- Pb2SnS2Se in Cm, (010) surface, 4.3 Å film: r2SCAN meta-GGA conduction band minimum below the vacuum level 3.16 eV
- HfMoS4 in Cm: PBE+D3(BJ) (remark: doubtful) near-Fermi-level density of states (DOS, window half-width ≈ 0.4 eV) 0.169 states/eV per atom
- Ge2Sb2Se5, neutral Sb-on-Ge antisite defect in a sheet, 36-atom simulation cell, with respect to the elemental phases: rev-vdW-DF2 defect formation energy 0.75 eV
- trigonal ordered In0.5Ga0.5N in P3m1, neutral Ga vacancy (site 3 of 3), simulation box of 36 atoms: DFT (PBE) average outward movement of the atoms coordinating the defect site 0.394 Å, largest displacement of a host atom 0.425 Å
- orthorhombic CdZnSSe in Pmm2, neutral S vacancy, 32-atom simulation cell, with respect to the elemental phases: DFT (PBE) defect formation energy 2.61 eV
- tetragonal CaSnTe2 in P4/mmm: DFT (PBEsol) bulk elastic modulus 44 GPa
- hexagonal ZrMoN2 in P-6m2, (11-20) slab, 5.5 Å slab: DFT (PBE) near-Fermi-level density of states (DOS, window half-width ≈ 0.2 eV) 0.272 states/eV per atom
- cubic ordered Mo0.25W0.75O3 in Im-3m: RPBE (remark: doubtful) conduction-band effective mass 0.22 mₑ
- BiSb3Te5Se, two-dimensional crystal: DFT (PBEsol) (remark: doubtful) ionization potential (IP) 5.03 eV
- CsCl-type TiZn, (110) slab, 11.0 Å slab: DFT (PBEsol) average nearest-neighbour interatomic distance 2.682 Å, separation of the film's two opposite outermost atomic planes 8.837 Å, minimum nearest-neighbour distance 2.676 Å
- orthorhombic HfSnO4 in Cmmm, (010) slab, 10.3 Å slab: DFT (PBE) surface energy γ 1.21 J/m^2
- rutile GeO2 in P42/mnm, (100) surface, 6.7 Å film: LAK (remark: doubtful: it includes the strain energy of another functional's geometry) surface energy γ 1.23 J/m^2